{"formula": "In6P3SbAs2", "sg": "C2/m", "xc": "PBEsol", "formation energy [eV per atom]": -0.03}
{"formula": "L12 Pt3In", "case": "uniaxially strained by +2.25% along [111]", "xc": "PBEsol", "density of states within about 0.2 eV of the Fermi level [states/eV per atom]": 0.757, "mean Fermi velocity [10⁵ m/s]": 3.915, "energy relative to the unstrained cell [meV/atom]": 6.117, "uniaxial stress, positive in tension [GPa]": 5.414}
{"formula": "Hf6NbCr2In3", "sg": "Cmmm", "xc": "MACE-MPA-0 (machine-learned potential)", "bulk modulus [GPa]": 116}
{"formula": "BiBr3", "sg": "C2/m", "case": "(001) biaxial strain, ε = +1%", "xc": "optB86b-vdW", "theoretical smallest direct gap [eV]": 2.640}
{"formula": "Si2Se3S", "sg": "C2", "xc": "PBEsol+D3(BJ)", "energy of mixing from SiS2 and SiSe2 in the I-42d structure [meV/atom]": 4.506}
{"formula": "Ga2AlPSb2", "sg": "P3m1", "xc": "PBEsol", "elastic constant C44 [GPa]": 30.49, "Poisson's ratio (Hill average)": 0.259, "Vickers hardness (empirical estimate) [GPa]": 5.284, "longitudinal speed of sound in a polycrystal [km/s]": 4.757, "transverse speed of sound in a polycrystal [km/s]": 2.715, "elastic Debye temperature [K]": 304.4}
{"formula": "Cu3Ge", "sg": "Pm-3m", "xc": "rev-vdW-DF2", "volume [Å³ per atom]": 13.0}
{"formula": "BaSrBi2O2S3", "sg": "Cm", "xc": "HSE06", "remark": "without LO-TO splitting", "highest zone-center phonon [cm⁻¹]": 582}
{"formula": "CrPdNi4", "sg": "F-43m", "xc": "r²SCAN", "remark": "not the ground state", "density of states within about 0.2 eV of the Fermi level [states/eV per atom]": 1.724, "spin polarisation near the Fermi level [%]": -4.54, "largest spin moment on one atom [μB]": 3.423}
{"formula": "K2CdSnS4", "sg": "C2", "xc": "r²SCAN", "formation energy [eV per atom]": -1.04}
{"formula": "W2TaMo3", "sg": "P4mm", "xc": "EAM (force field)", "elastic constant C44 [GPa]": 121.6, "Poisson's ratio (Hill average)": 0.307, "longitudinal speed of sound in a polycrystal [km/s]": 5.490, "transverse speed of sound in a polycrystal [km/s]": 2.899, "elastic Debye temperature [K]": 382.1}
{"formula": "Mg3ZrRh4", "sg": "P4/mmm", "xc": "MACE-MPA-0 (machine-learned potential)", "elastic constant C44 [GPa]": 72.42, "Poisson's ratio (Hill average)": 0.293, "longitudinal speed of sound in a polycrystal [km/s]": 5.313, "transverse speed of sound in a polycrystal [km/s]": 2.876, "elastic Debye temperature [K]": 380.9}